Calculated properties

1. amorphous indium gallium zinc oxide with an atomic ratio of In:Ga:Zn = 1:3:6, Zn atom (with a share of the trapped electrons; neighbours O at 2.02, 2.03 and 2.22 Å; nearest metal Zn at 2.36 Å; 3.41 Å from the defect) at interstitial H (charge -1; as a hydroxyl; nearest metals Zn at 2.5 Å, Zn at 2.5 Å, Zn at 2.6 Å, Zn at 2.8 Å and Zn at 3.0 Å): HSE06 ΔSCF on r²SCAN geometries (remark: not checked against measurements; a learned potential made the glass; it may ionize in a larger cell; metals trap two of the electrons, and in HSE06 such forms are almost never as stable as charge +1; without the cell's charged background, about 0.2 eV higher per unit of positive charge) core-level Zn 2p binding-energy shift (relative to its element's mean in the defect-free film) -0.84 eV
2. α-cristobalite SiO2(101) with 4.9 single silanols per nm², etch step (*O)2Si(OH)2 + H2O(g) + H2O(g) → (*O)Si(OH)3 + *OH + H2O(g) (H2O breaking the Si-O back bond, with a second H2O as the proton's relay; once the site has reacted with 1 H2O), 1.63 nm² cell: transition-state theory on ωB97M-V//r²SCAN+rVV10 with a CCSD(T) cluster correction (remark: r2SCAN+rVV10 missed its lab check on barriers; a higher saddle may lie on the way) log10 of the rate constant of crossing the barrier in s⁻¹ (from the adsorbed state, 25 °C) -10.5, log10 of the rate constant of crossing the barrier in s⁻¹ (from the adsorbed state, 250 °C) -1.0, log10 of the rate constant of crossing the barrier in s⁻¹ (from the adsorbed state, 600 °C) 4.1
3. free-standing monolayer 2H-WS2: HSE (remark: such values missed their lab check) valence band maximum relative to the vacuum level -6.11 eV
4. Ir(CH2CCH2)(CO)3* → Ir(CO)3* + CH2CCH2* on Si-terminated IrSi(011) (lattice parameters b < a < c): harmonic transition-state theory on RPBE//rev-vdW-DF2 log10 of the forward rate constant in s⁻¹ (200 °C) 7.7, log10 of the forward rate constant in s⁻¹ (300 °C) 8.6, log10 of the forward rate constant in s⁻¹ (400 °C) 9.3, log10 of the backward rate constant in s⁻¹ (300 °C, per site at unit coverages) 6.4
5. the reaction Ru(cyclo[CH2CHCHCHCHCH])(PhEt)* → Ru(PhEt)* + cyclo[CH2CHCHCHCHCH]* on Ru(10-15), PhEt: ethylbenzene: r²SCAN+rVV10//rev-vdW-DF2 (remark: this method puts whole depositions too far uphill) reaction energy (each species adsorbed separately) -0.90 eV
6. amorphous In-Ga-Zn oxide (In:Ga:Zn = 3:1:1), O atom (of a hydroxyl; neighbours In at 2.14 Å (which has 4 O), In at 2.25 Å (6 O), In at 2.40 Å (6 O); H at 0.990 Å; 0.99 Å from the defect) at interstitial H (charge +1; as a hydroxyl; nearest metals In at 2.6 Å, In at 2.7 Å, In at 2.8 Å, Ga at 2.8 Å and In at 3.0 Å): r²SCAN with a full core hole (remark: such values missed their lab check; a learned potential made the glass) shift of the onset of the O K-edge absorption (relative to the same atom without the defect) 2.05 eV, shift of the centroid of the O K-edge absorption (relative to the same atom without the defect) 0.96 eV
7. a-GaF3, reaction Ga* + F* + Hhfac(g) → Ga(hfac)* + HF(g) at a top Ga atom (originally bonded to 5 F), 1.39 nm^2 surface supercell: rev-vdW-DF2//r²SCAN+rVV10 (remark: not checked against measurements; one site of one small amorphous model) reaction energy of the ligand's uptake -0.55 eV
8. W(C2H5)Cl4(a) → W(C2H4)Cl4(a) + H(a) on the W(110) facet: rev-vdW-DF2 (remark: this method puts whole depositions too far uphill) reaction energy (each species adsorbed separately) -0.85 eV
9. CaPtSn (Pnma), lattice constants ordered as b < a < c: r²SCAN lattice constant a 7.351 Å, lattice constant b 4.605 Å, lattice constant c 7.933 Å
10. monoclinic HfO2 (P21/c), C on O's site next to Ti on Hf's site, in its lowest form at each charge: HSE (remark: not checked against measurements) slope of the formation energy with tensile biaxial strain in the (001) plane (charge +4, Fermi level at the valence band top) 76 meV/%, slope of the formation energy with tensile strain under uniaxial stress along [100] (charge +4, Fermi level at the valence band top) 39 meV/%
11. gaseous AlMe2(SMe)⁺, doublet, cation of: (methanethiolato)dimethylaluminium: ωB97X-D3(BJ) Al-C distance (center to ligand) 1.915 Å, Al-S distance 2.400 Å, C-Al-C angle 144 degrees, smallest C-Al-S angle 108 degrees, largest C-Al-S angle 109 degrees
12. surface reaction Al(acac)Cl(ads) → AlCl(ads) + acac(ads) on the Al/Sc termination of Al3Sc(111), acac: acetylacetonate: harmonic transition-state theory on RPBE//rev-vdW-DF2 (remark: DFT didn't follow the whole path) log10 of the forward rate constant in s⁻¹ (200 °C) -0.1, log10 of the forward rate constant in s⁻¹ (300 °C) 2.1, log10 of the forward rate constant in s⁻¹ (400 °C) 3.6, log10 of the backward rate constant in s⁻¹ (300 °C, per site at unit coverages) 1.8